Q: What does r²SCAN+rVV10 give for an orthorhombic (Pca2_1) ZrO2(001) ferroelectric capacitor with Ti-terminated TiN(111) electrodes at zero bias (8 cation planes thick, rock-salt TiN strained to fit the film, abrupt single-domain model, polarization counted from cubic fluorite, with 1/2 O removed and 1/2 F added for each outermost cation at its top interface, polarized toward the top interface, at the interface that the polarization points toward) (remark: not checked against measurements; the film reconstructed here)?
A: The areal density of contacts from the film's Zr to the electrode's Ti is 25.0 per nm², the shortest length of contacts from the film's Zr to the electrode's Ti is 2.89 Å and the mean length of contacts from the film's Zr to the electrode's Ti is 3.26 Å.

Task: estimate the r²SCAN+rVV10 result for a shorted capacitor of polar (Pca21) Hf0.5Zr0.5O2 (001) between Ti-ended TiN(111) electrodes (8 cation planes thick, ordered alloy, rock-salt TiN strained to fit the film, abrupt single-domain model, polarization counted from cubic fluorite, with La in place of all the outermost cations and 1/2 O removed for each outermost cation at its top interface, polarized away from the top interface, at the interface that the polarization points toward) (remark: not checked against measurements; the film became distorted at an interface; the film reconstructed here).
Answer: areal density of contacts from the film's Zr to the electrode's Ti 13.9 per nm², shortest length of contacts from the film's Zr to the electrode's Ti 2.90 Å and mean length of contacts from the film's Zr to the electrode's Ti 3.38 Å